First-principles data

Calculations on an O atom (bonded to C; O-C 1.15 Å) of intact adsorbed Cr(CO)6 on hydroxylated monoclinic HfO2(-111), with 2.3 terminal OH and 2.3 bridging OH per nm² (coverage 0.76 per nm²) with r2SCAN+rVV10 (remark: a bond of the surface opens) yield a height z (z = 0 at the top heavy atom of the adsorbate-free surface) of 4.3 Å. With r2SCAN+rVV10, we obtain for an O atom (bonded to C, and to Zr of the surface; O-C 1.19 Å, O-surface Zr 2.37 Å) of intact adsorbed CoCp(CO)2 on bare monoclinic ZrO2(-111) (coverage 0.75 per nm²) a height z (z = 0 at the top heavy atom of the adsorbate-free surface) of 0.8 Å. With r2SCAN+rVV10, we obtain for an F atom (bonded to Mo; F-Mo 1.82 Å; one of 2 alike) of intact adsorbed MoF6 on bare GaN(10-10) (coverage 1.01 per nm²) a height z (z = 0 at the top heavy atom of the adsorbate-free surface) of 2.4 Å. Calculations on a C atom (bonded to 3 C) of intact adsorbed Pt(MeCp)Me3 on Ru(0001) surface with a 1/4 ML p(2×2) oxygen adlayer in hcp hollow sites (adsorbate coverage of 0.99 per nm²) with r2SCAN+rVV10 (remark: partly dissociated, with a bond stretched by over 18%) yield a height z (z = 0 at the top heavy atom of the adsorbate-free surface) of 2.1 Å.